r2SCAN meta-GGA gives monoclinic V₂CoS₄ (space group C2/m, no. 12) a ρλ along the worst axis of 672 ×10⁻¹⁶ Ω m² and a degree of spin polarization of the current of 100 %. r2SCAN meta-GGA gives trigonal AlMn₈NbHf₂ (space group P3m1, no. 156) a ρλ along the worst axis of 57.9 ×10⁻¹⁶ Ω m². r2SCAN+rVV10 gives CrZr3S8 (space group R-3m) a ρλ along the worst axis of 72.6 ×10⁻¹⁶ Ω m². r2SCAN meta-GGA predicts that tetragonal CuPtPdNi (space group P4mm, no. 99) has a ρλ along the worst axis of 11.1 ×10⁻¹⁶ Ω m² and a degree of spin polarization of the current of 41 %. r2SCAN meta-GGA gives SmPd2Si (space group Pnma) a ρλ along the worst axis of 55.4 ×10⁻¹⁶ Ω m². r2SCAN meta-GGA predicts that SrFeGaP (space group P4/nmm) has a ρλ along the worst axis of 163 ×10⁻¹⁶ Ω m². r2SCAN meta-GGA gives orthorhombic Zn₃Rh₅ (space group Cmmm, no. 65) a ρλ along the worst axis of 13.7 ×10⁻¹⁶ Ω m². r2SCAN meta-GGA gives Zr3Ni8Pt (space group R3m) a ρλ along the worst axis of 23.5 ×10⁻¹⁶ Ω m². r2SCAN meta-GGA gives tetragonal Ru₂LaP₂ (space group I4/mmm, no. 139) a ρλ along the worst axis of 18.2 ×10⁻¹⁶ Ω m². r2SCAN+rVV10 predicts that monoclinic NaKN (space group C2/m, no. 12) has a ρλ along the worst axis of 203 ×10⁻¹⁶ Ω m². r2SCAN+rVV10 gives monoclinic TlAu₂Ba₆I₃ (space group C2/m, no. 12) a ρλ along the worst axis of 313 ×10⁻¹⁶ Ω m². r2SCAN meta-GGA predicts that tetragonal Sn₂InSc (space group P4/mmm, no. 123) has a ρλ along the worst axis of 12.5 ×10⁻¹⁶ Ω m². r2SCAN+rVV10 predicts that trigonal Sn₂Bi₂Te₅ (space group P3̄m1, no. 164) has a ρλ along the worst axis of 987 ×10⁻¹⁶ Ω m². r2SCAN+rVV10 predicts that KGdAuSe3 (space group Cmcm) has a ρλ along the worst axis of 172 ×10⁻¹⁶ Ω m² and a degree of spin polarization of the current of 28 %. r2SCAN meta-GGA gives orthorhombic AlNi₂ (space group Pnma, no. 62) a ρλ along the worst axis of 24.8 ×10⁻¹⁶ Ω m². r2SCAN meta-GGA gives monoclinic Ga₂Pd₆Sc (space group C2/m, no. 12) a ρλ along the worst axis of 17.7 ×10⁻¹⁶ Ω m².